Simulation summary

Compound & Space group & Method & Formation energy [eV/atom] & experiment \\
\hline
Ba$_{4}$Nb$_{2}$TeO$_{12}$ & R3m & r2SCAN meta-GGA & -2.8 & - \\
Ba$_{6}$Sn$_{2}$NF & Fm-3m & r²SCAN+rVV10 & -1.4 & - \\
Zr$_{5}$Si$_{2}$Bi & I4/mcm & r2SCAN meta-GGA & -0.8 & - \\
RbInH$_{2}$ & Pnma & r2SCAN meta-GGA & -0.2 & - \\
Pd$_{3}$PtZn$_{4}$ & Pmmm & r2SCAN meta-GGA & -0.6 & - \\
Ti$_{5}$Ga$_{2}$Sb & I4/mcm & r2SCAN meta-GGA & -0.5 & - \\
C$_{7}$H$_{19}$IN$_{2}$ & P2$_{1}$ & r²SCAN+rVV10 & -0.2 & - \\
Cs$_{2}$Au$_{2}$P$_{2}$S$_{6}$ & C2/m & r²SCAN+rVV10 & -0.7 & - \\
Ti$_{2}$Co$_{3}$Sn & P-3m1 & r2SCAN meta-GGA & -0.4 & - \\
Ti$_{6}$InSb & Amm2 & r2SCAN meta-GGA & -0.3 & - \\
KIO3 & R3 & r2SCAN meta-GGA & -1.0 & KIO3 (P1): formation enthalpy -501.4 kJ/mol (298 K) \\
Ba8Ag2Au3 & Cmmm & r2SCAN meta-GGA & -0.4 & - \\
acetic acid (C$_{2}$H$_{4}$O$_{2}$) & Pna2$_{1}$ & r²SCAN+rVV10 & -0.7 & - \\
BaIr$_{2}$In$_{2}$ & I4/mmm & r2SCAN meta-GGA & -0.4 & - \\
Co2CeSi2 & I4/mmm & r2SCAN meta-GGA & -0.7 & - \\
MnFe$_{3}$Si$_{8}$ & P4/mmm & r2SCAN meta-GGA & -0.2 & - \\
Sc$_{5}$Hf$_{5}$Sn$_{6}$ & Amm2 & r2SCAN meta-GGA & -0.6 & - \\
Rb$_{2}$AgFeBr$_{6}$ & Fm-3m & r²SCAN+U+rVV10 & -1.2 & - \\
GaFeF5 & Immm & r²SCAN+U & -2.7 & - \\
Pd$_{5}$Ge & C2/m & r2SCAN meta-GGA & -0.3 & - \\
UBrClF & R3m & r²SCAN+rVV10 & -2.7 & - \\
FrCu$_{2}$ICl$_{2}$ & P2$_{1}$/m & r²SCAN+rVV10 & -1.1 & - \\
TaRu$_{7}$ & P-6m2 & r2SCAN meta-GGA & -0.1 & - \\
CaMg2PtAl3Ge2 & Amm2 & r2SCAN meta-GGA & -0.6 & - \\